1. rhodochrosite (MnCO3) (R-3c), neutral Mn vacancy, 40-atom cell: r2SCAN meta-GGA calculated maximum bandgap in the neighbourhood of the Fermi energy 2.091 eV, calculated E_LUMO − E_HOMO 0.000 eV
2. BaMgAg (P4/nmm): r2SCAN-L density of states within about 0.2 eV of the Fermi energy 0.900 states/eV per atom
3. NaRhS2 (P-3m1), (10-10) surface, 9.3 Å film: HSE06 hybrid DFT average nearest-neighbour interatomic distance 2.433 Å, z_max − z_min of the slab's atomic positions 7.936 Å, min. internuclear distance 2.247 Å
4. CoPd5Cu6Sn4 (Fmmm): HSE06 hybrid DFT (remark: doubtful) average volume per atom 15.1 Å³/atom
5. In6P2As3Sb (C2), Ge on the P site (site 1 of 2), 1/6 substitution: HSE06 hybrid DFT calculated maximum bandgap in the neighbourhood of the Fermi energy 0.254 eV, calculated E_LUMO − E_HOMO 0.000 eV
6. BaScP2O8 (P-3m1), neutral P vacancy, 36-atom cell: HSEsol density of states within about 0.4 eV of the Fermi energy 0.280 states/eV per atom
7. Y2RuIr3Ga4 (P-4m2), neutral Ga vacancy (site 2 of 3), supercell size: 30 atoms: GGA-PBEsol density of states within about 0.4 eV of the Fermi energy 0.614 states/eV per atom
8. Sc3InGa2N6 (Amm2), neutral In on the Sc site (site 3 of 3), supercell size: 24 atoms: DD-RSH-CAM calculated maximum bandgap in the neighbourhood of the Fermi energy 2.248 eV, calculated E_LUMO − E_HOMO 2.248 eV
9. Ti4CrAlC2 (P-6m2): GGA-PBEsol cell parameter a 2.991 Å, lattice parameter c 13.52 Å, mass density 4.668 g cm⁻³, average nearest-neighbour interatomic distance 2.262 Å, min. internuclear distance 2.067 Å
10. Ir3RhAl6 (P3m1), neutral Ir vacancy (site 2 of 3), 30-atom cell: GGA-PBEsol density of states within about 0.4 eV of the Fermi energy 0.453 states/eV per atom
11. delafossite CuGaO2 (R-3m), P on the Cu site, 14.3% P doping: r2SCAN meta-GGA M_tot per cell 1.945 μB, maximum spin magnetic moment on a single atom 0.340 μB
12. Pb2GeBr6 (P-31m), Sb substituting for Pb, 1 in 6: DFT-LDA (remark: doubtful: the cell's symmetry or starting geometry may have kept it from a lower structure) M_tot per cell 0.499 μB, maximum spin magnetic moment on a single atom 0.132 μB
13. CuGeNO (Pmc2_1), (010) surface plane, 13.5 Å slab: GGA-PBEsol conduction band minimum below the vacuum level 5.11 eV
14. La2YLuO6 (R3): OFR2 formation energy -3.57 eV/atom
15. Ti2CrRh (P4/mmm), neutral Cr vacancy, 32-atom cell, from the pure elements: BLYP (remark: doubtful: it includes the strain energy of another functional's geometry) E_f 1.24 eV
16. CaZnIn5 (P4/mmm): GGA-PBEsol density of states within about 0.4 eV of the Fermi energy 0.417 states/eV per atom